DFT results

HSEsol gives HgAs₂ (space group #33) a net spin moment of 0.0 μB per atom.

r2SCAN gives TaW₂GeSi₅ (space group #107) a net spin moment of 0.0 μB per atom.